Simulation summary

triclinic Ga3Al2InSb3As3 in P1, #1; PBEsol; energy relative to the composition-weighted average of GaInSbAs and GaAlSbAs in their Pmm2 forms: 1.011 meV/atom
triclinic Ga3AlIn2Sb3As3 in P1, #1; r²SCAN0 (remark: doubtful: it includes the strain energy of another functional's geometry); energy relative to the composition-weighted average of GaInSbAs and GaAlSbAs in their Pmm2 forms: 0.860 meV/atom